- Tb<sub>2</sub>TeS<sub>2</sub> (space group Immm), (010) slab: DFT-r2SCAN surface energy γ 0.44 J m⁻²
- Al<sub>2</sub>Rh<sub>3</sub>Ta (space group P4/mmm), (103) slab: DFT-r2SCAN surface energy γ 2.33 J m⁻²
- HgIn2S4 (space group Fd-3m), (100) surface: DFT-r2SCAN surface energy γ 0.42 J m⁻²
- Ba9Sn4O17 (space group I-4), (001) surface: DFT-r2SCAN (remark: may be polar) surface energy γ 1.00 J m⁻²